Calculated properties

When a surface Hf atom (bonded to 7 O, and to Cl of the adsorbate; 3.3 Å below the adsorbate-free surface's top heavy atom) beside intact adsorbed SiMeCl3 on amorphous HfO2 with 6.7 OH per nm² (coverage 0.84 per nm²) is calculated with PBEsol ΔSCF on r2SCAN+rVV10 geometries (remark: its lab check passed, but had no case like this; one small patch, and a learned potential made the glass; at best metastable, as a reacted form is lower; a bond of the surface opens; less sure for a transition metal in a compound), the Hf 4f7/2 core-level shift with respect to the substrate line is 0.38 eV.
We ran r²SCAN on Ni on Ta's site in TaB2 (P6/mmm) (remark: not checked against measurements; the ideal crystal is unstable in this method) and found that its heat of solution of nickel (references: bulk Ni and bulk Ta) is 1.11 eV.
We ran r²SCAN on Ge_i in amorphous W$_{39}$Si$_{23}$N$_{38}$ (relaxed from the largest voids, mean over sites) (remark: this method missed its lab check; a learned potential made the glass; the glass settled further at some sites; single hops understate the barrier to diffusion) and found that its lowest single-hop migration barrier is 1.46 eV and its E$_{sol}$ at the TS of the minimum-barrier hop (vs. bulk Ge) is 2.44 eV.
We ran rev-vdW-DF2//r2SCAN+rVV10 on the reaction Ga* + Cl* + Htfac(g) → Ga(tfac)* + HCl(g) (tfac = trifluoroacetylacetonate) at a top Ga atom (originally bonded to 3 N and 2 Cl) on GaN(0001), with three Cl for every four top Ga atoms (1.05 nm² cell) (remark: not checked against measurements; the polar slab has an unscreened field) and found that its reaction energy of the ligand uptake step is 0.36 eV.
We ran ωB97X-D3(BJ) on the gas-phase reaction MoO2(acac)2 + SiH(NH2)3 → MoH(O)(OSi(NH2)3)(acac)2 (second reactant: a molecular model of a hydride on nitride; surface modeled: silicon nitride; acac: acetylacetonate) (remark: a species has a lower, rearranged form) and found that its Si–H distance in the product (broken bond) is 2.80 Å, its BO_Mayer(Si–H) of the broken bond in the product is 0.00, its length of the newly formed Mo–H bond in the product is 1.62 Å, its MBO of the newly formed Mo–H bond in the product is 0.94, its length of the newly formed Si–O bond in the product is 1.62 Å and its MBO of the newly formed Si–O bond in the product is 1.17.
We ran optB88-vdW//rev-vdW-DF2 on the surface step WO(CH$_3$)Cl$_3$* + H* → WOCl$_3$* + CH$_4$* on the (110) face of tungsten (remark: this method puts whole depositions too far uphill) and found that its ΔE$_r$ (each adsorbed species calculated separately) is -0.40 eV.
When the recoil ejection of CuS from the surface of initially bare Cu(111), then modified (added S: 1.5 per nm²) (kick along the outward normal to the group CuS as a whole with ligands that it shared with its neighbours, which has 9 Cu-Cu and 2 S-Cu bonds to the surface and whose Cu lies 1.60 Å below the highest atom, 0.66 nm² cell at 0 K, one trajectory after a recoil of 9.019 eV) is calculated with r2SCAN molecular dynamics, the ΔPE at 13.61 fs is 0.98 eV, the ΔPE at 26.54 fs is 2.11 eV, the ΔPE at 39.99 fs is 3.18 eV, the ΔPE at 57.45 fs is 4.35 eV, the ΔPE at 74.33 fs is 5.18 eV and the ΔPE at 95.02 fs is 5.87 eV.
When H-adatom-decorated Co_Mo in isolated 1L 2H-MoS$_2$ is calculated with dielectric-dependent range-separated hybrid r2SCAN (remark: such values missed their lab check), the acceptor ionization energy (0/1-) is 1.82 eV, the charge-state transition level (0/1-) under the CBM is 0.93 eV, the position of the 0/-1 defect transition level relative to E$_{vac}$ is -4.84 eV, the charge-state transition level (1-/2-) referenced to the VBM is 2.80 eV, the charge-state transition level (1-/2-) under the CBM is -0.05 eV and the position of the -1/-2 defect transition level relative to E$_{vac}$ is -3.86 eV.
We ran r2SCAN-D4/SMD//B3LYP-D4 on aqueous-phase rupture of the Ti–N linkage in TiF$_3$-NH$_2$, a molecular model of surface-oxidised titanium nitride, by water alone (3 further explicit waters, in pure water, hydrolysis) (remark: this method missed its lab check; the change with temperature is unreliable; the metal has fewer neighbors than in many solids, so may react far more easily than its film; the metal may hold too few waters; ωB97M-V's barriers on metals are below measured ones) and found that its log₁₀(k$_{TST}$/s⁻¹) per bond (pure H₂O, 80 °C) is 5.9 and its log₁₀(k$_{TST}$/s⁻¹) per bond (pure H₂O, 160 °C) is 7.1.
We ran HSE06 on r2SCAN geometries on the recoil ejection of H from the surface of dimerized Ge(100) (2×1) with a single H chemisorbed on every dimer atom (kick 50° from the outward normal at a random open azimuth to the H atom, which has 1 H-Ge bond to the surface and is outermost, 1.28 nm² cell at 0 K) (remark: the same calculation in r2SCAN missed its lab check on differences between elements' cohesive energies) and found that its vertical dissociation energy for removing a neutral hydrogen atom at fixed geometry is 3.14 eV.
When the reaction NH2(surface) + 1/2 Br2(g) → Br(surface) + 1/2 N2(g) + H2(g) on AlN(10-10), with one NH2 on each top Al and one H on each top N, after replacing 4.3 NH2 per nm² by Br (0.93 nm² cell) is calculated with r2SCAN+rVV10 (remark: not checked against measurements), the coverage-averaged reaction energy, 0 → this coverage is -0.39 eV.
When I$_{i}$ migration in orthorhombic TiSi$_2$ (Fddd, no. 70) (at rest I takes a site of Si and pushes that atom out, with a the shortest axis and c the longest) is calculated with r²SCAN (remark: not checked against measurements; the small cell strains the interstitial, raising its energy; the small cell strains the saddle, raising its energy; one hop wasn't confirmed by a DFT saddle, so a barrier may be higher; by separate channels that join only at a higher energy), the migration energy E$_m$ within the (010) plane excluding ZPE is 2.98 eV and the (010) in-plane migration barrier with zero-point correction is 2.97 eV.
We ran LAK on r2SCAN geometries on an In atom (bonded to 5 O at 2.08 to 2.38 Å) in amorphous oxide of In and Ga in the atomic ratio 2:1 (defect-free, quenched sample 5) (remark: such values missed their lab check, which had only other elements; a learned potential made the glass) and found that its ¹¹⁵In quadrupolar coupling constant C_Q is 234 MHz.
We ran HSE on Zn on Y's site in cubic Y2O3 (Ia-3) (charge +2, spin 3/2, on the Y site with 6 O at a mean 2.28 Å, about C3 symmetry, nucleus: O with 1 Zn at 1.94 Å and 3 Y at 2.30 to 2.36 Å, 2.91 Å from the atom with the most spin, mean of 3 alike) (remark: a lower, rearranged state exists; the ground state is unsure) and found that its ¹⁷O hyperfine coupling (A$_{xx}$ + A$_{yy}$ + A$_{zz}$)/3 is -2.08 MHz, its electron–nuclear dipolar coupling constant T for ¹⁷O (A∥ = A$_{iso}$ + 2T) is -2.50 MHz, its ¹⁷O NQCC is -3.29 MHz, its quadrupolar asymmetry parameter η$_Q$ is 0.40, its net unpaired spin inside the atomic Voronoi polyhedron is 0.048 electrons and its net s-electron spin within the atom's projector augmented-wave sphere is 0.001 electrons.
When the abstraction MoO$_2$Cl$_2$(g) + GeH$_3$(g) → MoO$_2$Cl(g) + GeH$_3$Cl(g) is calculated with ωB97X-D3(BJ), the r(Mo–Cl) of the reacting bond in the first reactant is 2.24 Å, the Mayer bond order of the reacting Mo-Cl bond in the first reactant is 1.00 and the q(Mo) (Hirshfeld, reactant 1) is 0.89 e.
When Ni_i in amorphous La$_2$Si$_2$O$_7$ (charge +2, Fermi level at mid-gap, mean over cells' lowest sites) is calculated with DD-PBE0 on r2SCAN geometries (remark: not checked against measurements; a learned potential made the glass; the glass settled further in some cells), the solution energy (atomic Ni reference) is -3.22 eV.
We ran r2SCAN+rVV10 on double-layer WSi$_2$N$_4$ with no interlayer rotation and AbBcBbA BcCaCcB stacking order (under a vertical pressure of 1 GPa, sites lettered from the bottom, anions in capitals) (remark: not checked against measurements) and found that its vdW gap d$_{vdW}$ (atomic plane to atomic plane) is 2.909 Å, its out-of-plane potential difference (top minus bottom, in vacuum) is 163.4 mV, its interlayer shear mode (SM) frequency for rigid layers is 17.5 1/cm, its LB mode frequency (rigid-layer approximation) is 33.0 1/cm, its average electrostatic potential at the top-layer atoms relative to the bottom-layer atoms is 159.5 mV and its net number of electrons transferred per unit area from the lower layer to the upper layer is -3.43 ×10¹² cm⁻².
We ran r²SCAN on Mg on Si's site next to S on C's site in 4H-SiC (P63mc) (4H polytype, charge +1, C3v symmetry, local vibrational mode: the highest of 2, mostly of atoms other than the defect's Mg, 2-fold degenerate, in a phonon gap) and found that its fractional contribution to the mode kinetic energy from a C neighbour 2.04 Å away from the Mg of the defect is 0.23, its fractional contribution to the mode kinetic energy from a C neighbour 2.57 Å away from the Mg of the defect is 0.17, its fractional contribution to the mode kinetic energy from a C neighbour 2.02 Å away from the Mg of the defect is 0.16, its fractional contribution to the mode kinetic energy from a C neighbour 2.07 Å away from the Mg of the defect is 0.09, its fraction of the mode's kinetic energy localized on the defect's Mg atom is 0.07 and its mode KE fraction on one nearby Si is 0.05.
When the band of the Al-C stretch of CH3 bonded to Al (one mode per cell) at the reacting site after the step AlHMe2 → AlMe2* + H* on adsorbate-free Mo(110) (1.1 nm² cell) is calculated with rev-vdW-DF2 (remark: such values missed their lab check in r2SCAN+rVV10; the product may have lower forms), the band position (harmonic approximation) is 630 1/cm.
When polar orthorhombic (Pca21) ZrO2 with Ce on 12.5% of the cation sites ((001) film at -2% biaxial strain, one quasi-random Zr28Ce4O64 cell, uniform polarization reversal with oxygen crossing the cation planes, through Pbcm) is calculated with LDA (remark: not checked against measurements), the energy of the polarization-reversed state with respect to the starting state, for a fixed dopant arrangement is 0.0 meV per formula unit and the spontaneous polarization P$_s$ (half the switched charge along c) is 73.1 μC cm⁻².
When the reaction Cu(hfac)(vtms)* → Cu(CF3C(O)CC(CF3)O)(vtms)* + H* on Al-terminated θ-CuAl2(001) precovered with 1.6 CH3CH(CH2)CH3 per nm² (1.83 nm² cell, hfac: hexafluoroacetylacetonate, vtms: vinyltrimethylsilane, SiC5H12) is calculated with r2SCAN+rVV10//rev-vdW-DF2 (remark: the same calculation in rev-vdW-DF2 missed its lab check on clean surfaces' barriers; the layer has a lower arrangement that the search missed; the clean surface was searched harder than the layer; the clean surface's value is doubtful; it binds differently on the clean surface), the ΔE$_{TS}$ relative to the clean surface (gas-phase reference for both) is 0.57 eV.
When the etch step *CoF + *F → CoF2(g) (the Co is an adatom, and takes F from the terrace) on Co(0001) with 10.7×10¹⁴ F/cm² on its terrace (0.84 nm² cell) is calculated with r2SCAN+rVV10 (remark: not checked against measurements), the energy change of the surface reaction up to the adsorbed products, without desorption is -0.39 eV and the reaction energy to the adsorbed product in its lowest form found is -0.51 eV.
When the (110) facet of RuAl, Al/Ru-terminated, with adsorbed CN (1.01 nm² cell) is calculated with rev-vdW-DF2 (remark: at best metastable in rev-vdW-DF2; a forced packing, past saturation), the work function at a coverage of 13.8 per nm² is 8.75 eV and the average Bader charge per adsorbate at a coverage of 13.8 nm⁻² is -0.58 e.
When the gas-phase CrO$_2$Cl$_2$ + CH$_3$ → CrO$_2$Cl + CH$_3$Cl abstraction transition state (doublet path) is calculated with ωB97X-D3(BJ), the absolute value of the imaginary frequency is 358 1/cm, the overall charge on the first reactant's atoms by Hirshfeld (stockholder) partitioning is -0.07 e and the total spin population on the atoms of the first reactant is 0.19.
We ran r2SCAN+rVV10 on a free-standing (-111) film of 6 cation layers cut from monoclinic (P21/c) ZrO2 (with 2 H2O taken up on each face, doped with 1 Si for Zr per 44 Å² cell, dopants in the middle layers) (remark: not checked against measurements; sensitive to the arrangement of H) and found that its unsigned change in vacuum-level step relative to the undoped film is 0.46 eV.
We ran LAK on r2SCAN geometries on the metal atom (of those within 4 Å) whose 1s level changes most at interstitial H (charge +1) in In-Ga-Zn oxide (amorphous, 3:1:1 metal atomic ratio) (remark: such values missed their lab check, which had only other elements; a learned potential made the glass; some sites aren't minima in HSE06; some sites include a lasting rearrangement of the glass) and found that its average absolute ¹¹⁵In quadrupole coupling constant C_Q over 22 sites occupied by In is 224 MHz, its unsigned quadrupolar coupling C_Q of the ¹¹⁵In nucleus, lowest value among 22 sites where the species is In is 144 MHz, its magnitude of the ¹¹⁵In NQCC C_Q, highest of 22 In-occupied sites is 379 MHz, its site-to-site variation in the absolute ¹¹⁵In quadrupole coupling constant C_Q (1σ, 22 indium sites) is 63 MHz, its mean abs(C_Q) of ¹¹⁵In bonded to 5 O (8 sites) is 241 MHz and its mean abs(C_Q) of ¹¹⁵In bonded to 6 O (13 sites) is 208 MHz.
We ran r²SCAN on an O atom (bonded to 1 In, 1 Ga and 1 Zn; 2.92 Å from the defect) at an O vacancy holding one H (charge -1; as H on metal; the missing O was bonded to 2 In, 1 Ga and 1 Zn; nearest metals In at 2.1 Å, Zn at 2.1 Å, Ga at 2.3 Å, In at 2.9 Å and Ga at 3.4 Å) in In-Ga-Zn oxide (amorphous, 2:3:1 metal atomic ratio) (remark: not checked against measurements; a learned potential made the glass; it may ionize in a larger cell; metals trap two of the electrons, and in HSE06 such forms are almost never as stable as charge +1; without the cell's charged background, about 0.2 eV higher per unit of positive charge; with the core hole its sign may differ) and found that its initial-state O 1s binding energy relative to the average for oxygen in the defect-free film is -0.80 eV and its initial-state O 1s core-level binding energy shift relative to the same atom in the defect-free structure is 0.19 eV.
When interfacial Pd in the Mo(110)/Ta-TaN(0001) coincidence interface (Ta-terminated TaN, WC structure type) (one solute atom per 1.05 nm², matched at 15:14 surface cells, rotated by 0.4°, TaN strained by 1.4% and -0.7%) is calculated with GGA-PBEsol (remark: the same calculation in r2SCAN missed its lab check; an idealized interface, with no sites tried inside the TaN), the solute-induced change in the work of separation per solute atom in the Rice-Wang model, solute on the Mo side after fracture (negative = embrittling) is -0.50 eV.
We ran GGA-PBEsol on randomly distributed substitutional Cl on Zr sites in tetragonal Al$_3$Zr (I4/mmm, no. 139) (D023 structure, 5.8 per 100 lattice sites, or 23% of the Zr sites) (remark: many defects may have changed form on relaxing) and found that its RMS atomic displacement from lattice sites is 0.29 Å and its ε$_{max}$, largest principal strain against the volume-matched perfect crystal, in any cell, ±2 pp is 2.3 %.
When gaseous CF3SO3H (name: trifluoromethanesulfonic acid) is calculated with binary-encounter-Bethe (BEB) theory on G0W0 levels//ωB97X-D3(BJ) (remark: not checked against measurements), the total electron ionization cross section at 15 eV is 0.278 Å², the total electron ionization cross section at 20 eV is 1.77 Å², the total electron ionization cross section at 30 eV is 5.31 Å², the total electron ionization cross section at 50 eV is 9.38 Å², the total electron ionization cross section at 70 eV is 11.1 Å² and the total electron ionization cross section at 100 eV is 11.8 Å².
When interstitial F at the Σ7 (321)[-111] symmetric tilt grain boundary in CsCl-type NiAl (1.09 solute atoms per nm²) is calculated with r²SCAN, the extra boundary-normal displacement of the grains compared with the clean boundary (positive = expansion) is 0.21 Å.
We ran rev-vdW-DF2//r2SCAN+rVV10 on the reaction Al(CO)* + CO(g) → Al(CO)2* at a top Al atom (originally bonded to 5 F) on non-crystalline AlF$_3$ (1.39 nm² cell) (remark: not checked against measurements; a state may be metastable; one site of one small amorphous model) and found that its reaction energy of the ligand uptake step is 0.23 eV.